Computed values

At the DFT-r2SCAN level, Ba3Si4P6 [P21/m] shows a net magnetization of 0.00 Bohr magnetons per atom. According to r²SCAN+U, ScVO₃ [R3̄] (remark: the magnetic order is undecided) has a net magnetization of 0.40 Bohr magnetons per atom. At the DFT-HSE06 level, ZnMnO₃ [R3̄] shows a net magnetization of 0.60 Bohr magnetons per atom. According to DFT-r2SCAN, Sr₂AlO₃F [P4/nmm] has a net magnetization of 0.00 Bohr magnetons per atom. According to DFT-r2SCAN, Na₂MgSiO₄ [Pc] has a net magnetization of 0.00 Bohr magnetons per atom. According to r²SCAN+rVV10, KErSe2 [R-3m] (remark: 4f moments left out) has a net magnetization of 0.00 Bohr magnetons per atom. At the r²SCAN+rVV10 level, CaInI₃ [Cmcm] shows a net magnetization of 0.00 Bohr magnetons per atom. At the DFT-r2SCAN level, La2NiGa [Amm2] shows a net magnetization of 0.00 Bohr magnetons per atom. At the r²SCAN+rVV10 level, Sn₃SbTe₂ [Pnma] shows a net magnetization of 0.00 Bohr magnetons per atom. At the r²SCAN+rVV10 level, LiScSe2 [R-3m] shows a net magnetization of 0.00 Bohr magnetons per atom. According to DFT-r2SCAN, HfPd₂Cu [I4/mmm] has a net magnetization of 0.00 Bohr magnetons per atom. At the DFT-r2SCAN level, α-germanium monotelluride shows a net magnetization of 0.00 Bohr magnetons per atom.